- InxGa1−xN (x = 0.883) in P6_3mc, #186, random-alloy phase: HSE calculated band-gap energy 0.9 eV